Computed values

low-density a-InGaZnO<sub>4</sub> (ρ = 5.53 g/cm³), H atom (neighbours Zn at 1.78 Å (which has 4 O), Zn at 1.80 Å (4 O); nearest O at 2.46 and 2.51 Å) with the most spin in its sphere at interstitial H (charge 0; as H on metal; nearest metals Zn at 1.8 Å, Zn at 1.8 Å, Zn at 2.5 Å, Zn at 2.6 Å and Ga at 2.8 Å) | HSE06 on r2SCAN geometries (remark: a learned potential made the glass; the structure isn't a minimum in HSE06; this form is never the stable one in HSE06) | ¹H isotropic hyperfine coupling constant: 886 MHz | principal ¹H hyperfine coupling constant of least magnitude: 884 MHz | intermediate-magnitude principal value of the ¹H hyperfine tensor: 886 MHz | principal ¹H hyperfine coupling constant of greatest magnitude: 887 MHz
amorphous Ga-Zn mixed oxide with a molar Ga-to-Zn ratio of 1:5, H atom (neighbours Zn at 1.68 Å (which has 3 O), Ga at 1.77 Å (3 O); nearest O at 2.54 and 2.74 Å) at an O vacancy holding one H (charge 0; as H on metal; the missing O was bonded to 1 Ga and 3 Zn; nearest metals Ga at 1.6 Å, Zn at 2.0 Å, Zn at 2.1 Å, Zn at 2.8 Å and Ga at 3.2 Å) | r2SCAN (remark: not checked against measurements; a learned potential made the glass; this form is never the stable one in HSE06) | ¹H isotropic hyperfine coupling constant: 219 MHz | principal ¹H hyperfine coupling constant of least magnitude: 214 MHz | intermediate-magnitude principal value of the ¹H hyperfine tensor: 215 MHz | principal ¹H hyperfine coupling constant of greatest magnitude: 229 MHz
amorphous In-Ga-Zn-O (In:Ga:Zn = 2:3:1), H atom (neighbours Ga at 1.63 Å (which has 3 O), In at 2.07 Å (4 O); nearest O at 2.61 and 2.69 Å) at an O vacancy holding one H (charge 0; as H on metal; the missing O was bonded to 1 In and 2 Ga; nearest metals Ga at 1.9 Å, In at 1.9 Å, Ga at 2.1 Å, Ga at 3.1 Å and Ga at 3.6 Å) | LAK on r2SCAN geometries (remark: not checked against measurements; a learned potential made the glass; this form is never the stable one in HSE06) | ¹H isotropic hyperfine coupling constant: 81 MHz | principal ¹H hyperfine coupling constant of least magnitude: 68.0 MHz | intermediate-magnitude principal value of the ¹H hyperfine tensor: 69.0 MHz | principal ¹H hyperfine coupling constant of greatest magnitude: 105 MHz
amorphous In-Ga-Zn-O (In:Ga:Zn = 2:1:3), H atom (neighbours Zn at 1.83 Å (which has 4 O), Zn at 1.88 Å (4 O); nearest O at 2.20 and 2.26 Å) with the most spin in its sphere at interstitial H (charge 0; as H on metal; nearest metals Zn at 1.8 Å, Zn at 1.9 Å, Zn at 2.6 Å, Ga at 2.6 Å and Zn at 3.0 Å) | LAK on r2SCAN geometries (remark: a learned potential made the glass; the structure isn't a minimum in HSE06; this form is never the stable one in HSE06) | ¹H isotropic hyperfine coupling constant: 929 MHz | principal ¹H hyperfine coupling constant of least magnitude: 927 MHz | intermediate-magnitude principal value of the ¹H hyperfine tensor: 929 MHz | principal ¹H hyperfine coupling constant of greatest magnitude: 930 MHz
amorphous In-Zn mixed oxide with a molar In-to-Zn ratio of 1:5, H atom (neighbours Zn at 1.67 Å (which has 4 O), Zn at 1.72 Å (3 O); nearest O at 2.33 and 2.37 Å) at interstitial H (charge 0; as H on metal; nearest metals Zn at 1.7 Å, Zn at 1.7 Å, Zn at 2.5 Å, Zn at 2.9 Å and Zn at 3.0 Å) | HSE06 on r2SCAN geometries (remark: a learned potential made the glass; the structure isn't a minimum in HSE06; this form is never the stable one in HSE06) | ¹H isotropic hyperfine coupling constant: 695 MHz | principal ¹H hyperfine coupling constant of least magnitude: 693 MHz | intermediate-magnitude principal value of the ¹H hyperfine tensor: 696 MHz | principal ¹H hyperfine coupling constant of greatest magnitude: 697 MHz
amorphous In-Ga-Zn-O (In:Ga:Zn = 1:3:2), H atom (neighbours Zn at 1.79 Å (which has 4 O), Ga at 1.95 Å (5 O); nearest O at 2.37 and 2.49 Å) at interstitial H (charge 0; as H on metal; nearest metals Zn at 1.8 Å, Ga at 1.9 Å, Ga at 2.8 Å, Ga at 2.8 Å and Zn at 3.1 Å) | LAK on r2SCAN geometries (remark: a learned potential made the glass; this form is never the stable one in HSE06) | ¹H isotropic hyperfine coupling constant: 721 MHz | principal ¹H hyperfine coupling constant of least magnitude: 719 MHz | intermediate-magnitude principal value of the ¹H hyperfine tensor: 720 MHz | principal ¹H hyperfine coupling constant of greatest magnitude: 725 MHz
amorphous In-Zn mixed oxide with a molar In-to-Zn ratio of 1:1, H atom (neighbours Zn at 1.71 Å (which has 4 O), In at 2.09 Å (5 O); nearest O at 2.23 and 2.47 Å) with the most spin in its sphere at interstitial H (charge 0; as H on metal; nearest metals Zn at 1.7 Å, In at 2.1 Å, Zn at 2.4 Å, Zn at 2.9 Å and In at 3.0 Å) | HSE06 on r2SCAN geometries (remark: a learned potential made the glass; the structure isn't a minimum in HSE06; this form is never the stable one in HSE06) | ¹H isotropic hyperfine coupling constant: 862 MHz | principal ¹H hyperfine coupling constant of least magnitude: 860 MHz | intermediate-magnitude principal value of the ¹H hyperfine tensor: 861 MHz | principal ¹H hyperfine coupling constant of greatest magnitude: 865 MHz
amorphous In-Ga-Zn-O (In:Ga:Zn = 4:1:1), H atom (neighbours In at 2.20 Å (which has 6 O); nearest O at 2.30 and 2.39 Å) with the most spin in its sphere at interstitial H (charge 0; as H on metal; nearest metals In at 2.2 Å, In at 2.6 Å, Ga at 2.6 Å, In at 2.7 Å and In at 3.0 Å) | r2SCAN (remark: a learned potential made the glass; the structure isn't a minimum in HSE06; this form is never the stable one in HSE06) | ¹H isotropic hyperfine coupling constant: 1127 MHz | principal ¹H hyperfine coupling constant of least magnitude: 1126 MHz | intermediate-magnitude principal value of the ¹H hyperfine tensor: 1127 MHz | principal ¹H hyperfine coupling constant of greatest magnitude: 1129 MHz
glassy Ga<sub>2</sub>O<sub>3</sub>, H atom (neighbours Ga at 1.56 Å (which has 2 O); nearest O at 2.41 and 2.59 Å) at an O vacancy holding one H (charge 0; as H on metal; the missing O was bonded to 3 Ga; nearest metals Ga at 1.1 Å, Ga at 1.8 Å, Ga at 3.0 Å, Ga at 3.5 Å and Ga at 3.7 Å) | LAK on r2SCAN geometries (remark: not checked against measurements; a learned potential made the glass; this form is never the stable one in HSE06) | ¹H isotropic hyperfine coupling constant: 303 MHz | principal ¹H hyperfine coupling constant of least magnitude: 300 MHz | intermediate-magnitude principal value of the ¹H hyperfine tensor: 304 MHz | principal ¹H hyperfine coupling constant of greatest magnitude: 306 MHz
amorphous In-Zn mixed oxide with a molar In-to-Zn ratio of 2:1, H atom (neighbours In at 1.81 Å (which has 4 O), In at 2.02 Å (3 O); nearest O at 2.45 and 2.69 Å) at an O vacancy holding one H (charge 0; as H on metal; the missing O was bonded to 3 In; nearest metals In at 1.7 Å, Zn at 2.4 Å, In at 2.5 Å, Zn at 2.5 Å and Zn at 3.2 Å) | r2SCAN (remark: not checked against measurements; a learned potential made the glass; the structure isn't a minimum in HSE06; it may ionize in a larger cell; this form is never the stable one in HSE06) | ¹H isotropic hyperfine coupling constant: 190 MHz | principal ¹H hyperfine coupling constant of least magnitude: 188 MHz | intermediate-magnitude principal value of the ¹H hyperfine tensor: 189 MHz | principal ¹H hyperfine coupling constant of greatest magnitude: 192 MHz
amorphous In-Zn mixed oxide with a molar In-to-Zn ratio of 1:2, H atom (neighbours Zn at 1.76 Å (which has 4 O), Zn at 1.78 Å (3 O); nearest O at 2.35 and 2.64 Å) with the most spin in its sphere at interstitial H (charge 0; as H on metal; nearest metals Zn at 1.8 Å, Zn at 1.8 Å, In at 3.0 Å, In at 3.1 Å and Zn at 3.2 Å) | HSE06 on r2SCAN geometries (remark: a learned potential made the glass; the structure isn't a minimum in HSE06; this form is never the stable one in HSE06) | ¹H isotropic hyperfine coupling constant: 831 MHz | principal ¹H hyperfine coupling constant of least magnitude: 828 MHz | intermediate-magnitude principal value of the ¹H hyperfine tensor: 830 MHz | principal ¹H hyperfine coupling constant of greatest magnitude: 833 MHz
amorphous In-Ga-Zn-O (In:Ga:Zn = 1:1:2), H atom (neighbours Zn at 1.64 Å (which has 3 O), Zn at 1.84 Å (4 O); nearest O at 2.31 and 2.56 Å) at an O vacancy holding one H (charge 0; as H on metal; the missing O was bonded to 1 In, 1 Ga and 2 Zn; nearest metals In at 2.0 Å, In at 2.0 Å, Zn at 2.1 Å, Ga at 2.6 Å and Zn at 3.3 Å) | HSE06 on r2SCAN geometries (remark: not checked against measurements; a learned potential made the glass; it may ionize in a larger cell; this form is never the stable one in HSE06) | ¹H isotropic hyperfine coupling constant: 9.7 MHz | principal ¹H hyperfine coupling constant of least magnitude: 8.7 MHz | intermediate-magnitude principal value of the ¹H hyperfine tensor: 9.2 MHz | principal ¹H hyperfine coupling constant of greatest magnitude: 11.1 MHz